Simulation summary

formula, space group, system, theory, "nearest-neighbour Ag–Se distance, charge state -2 [Å]", "Ag displacement from the ideal lattice site, charge state -2 [Å]"
2H-WSe2, P63/mmc, Ag on W's site, DD-RSH-CAM, 2.57, 0.40